DFT results

TiSi2 (space group Fddd), randomly placed Ru atoms on Ti sites, 6.2 per 100 lattice sites, or 19% of the Ti sites
functional: LDA on PBEsol geometries
N(E$_{F}$): 0.36 states/(eV atom)

elementary step Mo(HCl)(NH$_{2}$)Cl$_{4}$* → Mo(NH$_{2}$)Cl$_{4}$* + HCl* on the Mo/N termination of β-Mo$_{2}$N(001)
functional: optB88-vdW//rev-vdW-DF2
remark: this method puts whole depositions too far uphill
reaction energy with each species adsorbed separately: -2.24 eV

the reaction Si2H6* → 2 SiH3* on Co/Si-terminated CoSi(100) precovered with 1.3 iPr-amd per nm², 1.56 nm² cell, iPr-amd: N,N'-diisopropylacetamidinate
functional: harmonic transition-state theory on r2SCAN+rVV10//rev-vdW-DF2
remark: the same calculation in rev-vdW-DF2 missed its lab check on clean surfaces' barriers; it may split as it lands; the barrier may be too high, as the path starts above the reactants' lowest state; the slab's lower magnetic state isn't used
log10 of the rate constant of the forward reaction in s⁻¹ at 200 °C: -0.2
log10 of the rate constant of the forward reaction in s⁻¹ at 300 °C: 2.1
log10 of the rate constant of the forward reaction in s⁻¹ at 400 °C: 3.7

zinc blende indium(III) phosphide, Vac$_{P}$–Be$_{In}$ complex, charge 0, Cs symmetry, local vibrational mode: the 8th highest of 9, in a phonon gap
functional: r²SCAN
mode KE fraction on one P at 2.17 Å from defect Be (max. of 3 values): 0.39
squared amplitude of the normalized mass-weighted eigenvector on a P atom 2.17 Å from the defect Be, 2nd largest of 3 such values: 0.15
fractional contribution of the defect's beryllium atom to the kinetic energy of the mode: 0.11
kinetic energy fraction of the mode localised on the 3rd largest contributor of the 3 P neighbours at 2.17 Å from the defect Be: 0.07

wurtzite BeO (space group P63mc), interstitial B, charge +3, no free-carrier scattering, 1e20 defects/cm³, 300 K, relaxation-time approximation
functional: r2SCAN + T-matrix and Boltzmann transport
remark: this method missed its lab check on dopants that give free carriers; the defect's scattering is probably a little low
vibrational frequency below which modes carry 50% of the phonon heat flux: 6.9 THz
phonon mean free path at 50% cumulative thermal conductivity: 56 nm

non-crystalline In–Ga–Zn oxide with [In]:[Ga]:[Zn] = 1:1:2, Zn atom (bonded to 4 O; 3.94 Å from the defect) at an O vacancy (charge 0; the missing O was bonded to 2 In and 1 Ga; nearest metals Ga at 1.5 Å, In at 1.7 Å, In at 2.2 Å, Ga at 3.3 Å and Ga at 3.5 Å)
functional: HSE06 on r2SCAN geometries
remark: such values missed their lab check; a learned potential made the glass
⁶⁷Zn quadrupole coupling C_Q (eQV_zz/h): 19.5 MHz

Ge-O bond breaking by H$_{3}$PO$_{4}$(aq) in SiGe modeled as a GeH(SiH$_{3}$)$_{2}$-OH cluster, associative attack at 1 molar etchant, with 3 more water molecules included explicitly
functional: LC-ωPBE-D3(BJ)/SMD//B3LYP-D4
remark: this method missed its lab check
ΔG‡(25 °C, largest rise from reactants or any earlier minimum): 39.4 kJ/mol
common logarithm of the transition-state theory (TST) rate per bond per second in 1 molar etchant at 25 °C: 5.9

W monomer on Cu(111) with a quarter of the first-layer atoms replaced by Bi
functional: transition-state theory on RPBE with r2SCAN+rVV10's prefactor
remark: not checked against measurements; the adatom is metastable, as it's lower once it enters or rearranges the surface; functionals disagree on its spin; the added element's arrangement is assumed
single-path hopping rate in the most favorable direction at 25 °C: 19 s⁻¹
single-path hopping rate in the most favorable direction at 100 °C: 3400 s⁻¹
single-path hopping rate in the most favorable direction at 250 °C: 1.3e+06 s⁻¹
single-path hopping rate in the most favorable direction at 400 °C: 3.4e+07 s⁻¹

cleavage of CH$_{3}$N(CH$_{2}$)CH$_{3}$* into CH$_{3}$N(CH$_{2}$)CH$_{2}$* and H* on Al/Cu-terminated η2-CuAl(001) (setting with b shortest and a longest)
functional: RPBE//rev-vdW-DF2
activation energy from the adsorbed reactant: 1.55 eV

monoclinic hafnium dioxide, Cu$_{i}$–La$_{Hf}$ complex, charge +1, spin 1/2, about C1 symmetry, nucleus: O with 1 Cu at 1.91 Å, 2 Hf at 2.06 to 2.17 Å and 1 La at 2.34 Å, 1.91 Å from the atom with the most spin
functional: r2SCAN on HSE06 geometries
remark: in a test radical the isotropic part was over 25% off the all-electron value
¹⁷O isotropic hyperfine coupling constant: -42.3 MHz
axial component of the ¹⁷O hyperfine tensor, (A∥ − A$_{iso}$)/2: -17.7 MHz

amorphous In-Ga oxide (In:Ga = 1:1), In atom (bonded to 6 O; 3.14 Å from the defect) at an O vacancy (charge +2; the missing O was bonded to 1 In and 2 Ga; nearest metals Ga at 1.8 Å, Ga at 2.3 Å, In at 2.5 Å, In at 3.1 Å and In at 3.4 Å)
functional: HSE06 on r2SCAN geometries
remark: such values missed their lab check, which had only other elements; a learned potential made the glass
C_Q(¹¹⁵In): -258 MHz

CH3CH(CH2)CH3 adsorbed on Al-terminated θ-CuAl2(001) precovered with 2.7 (Cp) per nm², surface cell area 1.83 nm²
functional: RPBE//rev-vdW-DF2
remark: the same calculation in rev-vdW-DF2 missed its lab check on clean surfaces; the layer rearranges into a higher form than its reference, and a lower one may exist; the clean surface's cell may differ in width
ΔE$_{ads}$ relative to the clean surface (positive = weaker adsorption): 1.36 eV

SiO$_{2}$/Si(001) interface, Si dangling bond (backed by three Si, a model of the Pb1 centre) near the interface, 0.6 Å into the Si from interface 2, total charge 0, reaction: Si-H + H2S → Si-SH + H2
functional: HISS + transition-state theory with a kT/h prefactor
remark: one path at one site in one model; not checked against measurements
log10 k$_{r}$ (s⁻¹, ZPE-corrected, T = 125 °C): -13.4
log10 k$_{r}$ (s⁻¹, ZPE-corrected, T = 400 °C): -2.4

cubic zinc(II) sulfide, diffusion of interstitial bromine, path: the lowest for long-range travel, charge +1
functional: r²SCAN
remark: not checked against measurements
ΔP$_{min}$, lowest principal value of the transition-state elastic dipole tensor less the orientational average of the ground-state one (P > 0 for expansion): -2.9 eV
second-largest eigenvalue of the migration dipole tensor P$_{sad}$ − ⟨P$_{gs}$⟩, ground state averaged over its orientations, positive sign for dilation: -1.8 eV
max. principal value of the migration dipole tensor, transition state minus orientational average of the ground state (> 0 for expansion): 2.4 eV

amorphous In-Zn-O with In:Zn = 5:1, Zn atom (bonded to 5 O; 3.21 Å from the defect) at an O vacancy holding two H (charge 0; as two H on metals; the missing O was bonded to 2 In and 1 Zn; nearest metals Zn at 1.9 Å, In at 2.2 Å, In at 2.4 Å, Zn at 3.2 Å and In at 3.4 Å)
functional: r²SCAN
remark: such values missed their lab check; a learned potential made the glass; the structure isn't a minimum in HSE06
⁶⁷Zn quadrupole coupling C_Q (eQV_zz/h): -11.2 MHz
quadrupolar asymmetry parameter η$_{Q}$: 0.43

alpha-gallium(III) nitride, H$_{i}$–Li$_{Ga}$ complex, charge 0, spin 1/2, about Cs symmetry, nucleus: N with 4 Ga at 1.94 to 1.96 Å, 3.0 Å from the atom with the most spin, mean of 2 alike
functional: HSE06
p contribution to the site's PAW-sphere spin magnetisation: 0.037 electrons

Cu in place of one N atom 0.8 Å below the N-terminated ε-TaN(10-11) surface, Cu relaxes off the site
functional: rev-vdW-DF2
signed vertical distance of Cu above the clean slab's top atoms: 0.53 angstrom
off-site displacement of Cu: 1.50 angstrom
r(Cu–nearest N): 2.13 angstrom
r(Cu–nearest Ta): 2.57 angstrom
atoms-in-molecules (AIM) charge of copper: -0.39 e
max. host atom displacement: 0.17 angstrom

CH$_{3}$C(C)OH/Ir(100)
functional: RPBE//rev-vdW-DF2
remark: the same calculation in rev-vdW-DF2 missed its lab check
formation energy referenced to gas-phase CH$_{4}$, H$_{2}$O and H$_{2}$: 3.19 eV

surface-hydroxylated (0001) α-Al$_{2}$O$_{3}$ (areal density of bridging OH = 15.3 nm⁻²), C atom (in C2H5Al; bonded to 3 H and Al) of the adsorbed product of the step O-AlMe2* + O → O-AlMe(CH2)* + OH (earlier: AlMe3 monomer binds at O-H and loses Me as CH4), surface concentration Γ = 0.73 nm⁻²
functional: r2SCAN+rVV10
remark: the product may have lower forms
shortest C–H bond length: 1.09 angstrom
largest bonded C–H distance: 1.10 angstrom
bond length d(C-Al): 1.99 angstrom
Δz above the uppermost heavy atom of the adsorbate-free surface: 2.7 angstrom

Li2Sn5 (space group P4/mbm), r2SCAN structure
functional: r2SCAN + spin-orbit coupling + Boltzmann transport with a constant relaxation time
remark: the same calculation in r2SCAN missed its lab check on Hall coefficients for a constant mean free path; a component's sign depends on the scattering that is assumed
ordinary Hall coefficient R$_{0}$ at 295 K in a weak field parallel to a (negative for electron-like carriers): 0.386 ×10⁻¹⁰ m³/C
ordinary part of the weak-field Hall coefficient at 295 K for H//c (R$_{H}$ < 0 if electron-like): 0.210 ×10⁻¹⁰ m³/C
ordinary Hall effect (OHE) coefficient averaged over orientations at 295 K (weak field, negative for electrons): 0.327 ×10⁻¹⁰ m³/C

HfSi2 (space group Cmcm), free-standing 1.18 nm thick (110) film, 20 atomic layers, both faces Si-terminated and cut 0.38 Å above the next Si layer
functional: RPBE on rescaled r2SCAN geometries
remark: this method missed its lab check on elements' work functions
Φ: 4.80 eV

Nb (niobium metal) (space group No. 229), S_Nb at the 1/2⟨111⟩ edge dislocation, 1/2⟨111⟩(110) slip system, dislocation line along ⟨112⟩, one defect every 8.0 Å along the dislocation
functional: PBEsol
S nearest-neighbour distance at the dislocation core: 2.44 angstrom
q_Löwdin(S) at the dislocation core: 0.00 e
distance of the lowest-energy site from the dislocation core centre: 1.0 angstrom
ΔV/V (Voronoi) of its most favorable site in the clean core: -3.1 %

tetragonal strontium titanium oxide, Vac$_{O}$–Mg$_{Ti}$ complex, charge state 0, at the O site coordinated by 2 Ti (1.96 Å) and 4 Sr (2.76 Å)
functional: r²SCAN
remark: such values missed their lab check, which had only other elements
initial-state Sr 3d core-level binding energy shift relative to the pristine crystal, averaged over 3 atoms at 3.0 Å from the defect center (lower value of 2 inequivalent site types at that distance): -0.14 eV
initial-state chemical shift of the strontium 3d binding energy, referenced to the perfect lattice, for the atom with the higher value of 2 distinct kinds lying 3.0 Å from the centre of the defect: -0.09 eV
initial-state Ti 2p core-level shift ΔE$_{B}$ with respect to the perfect crystal for the atom at 3.1 Å from the defect centre: -0.42 eV
Ti 2p ΔBE (initial state, defective minus perfect crystal, 2-atom average at 3.9 Å from the defect center): -0.22 eV
initial-state Sr 3d core-level shift ΔE$_{B}$ with respect to the perfect crystal for the atom at 3.9 Å from the defect centre: 0.18 eV
initial-state Ti 2p core-level shift ΔE$_{B}$ with respect to the perfect crystal for the atom at 4.8 Å from the defect centre: -0.22 eV

non-crystalline In–Ga–Zn oxide with [In]:[Ga]:[Zn] = 3:2:1, pristine
functional: r²SCAN
remark: such values missed their lab check; a learned potential made the glass
ensemble average of the mean ¹⁷O C_Q magnitude over 8 quenched structures: 3.73 MHz
mean absolute ¹⁷O quadrupolar coupling constant C_Q (minimum of 8 quenched samples): 3.61 MHz
mean absolute ¹⁷O quadrupolar coupling constant C_Q (maximum of 8 quenched samples): 3.93 MHz
1σ spread of the average magnitude of the ¹⁷O nuclear quadrupole coupling constant (C_Q) over 8 quenched structures: 0.10 MHz
mean size of the quadrupole coupling C_Q of ⁶⁷Zn, mean over 8 quenched samples: 20.8 MHz
minimum mean magnitude of the ⁶⁷Zn nuclear quadrupole coupling constant C_Q over 8 quenched samples: 20.1 MHz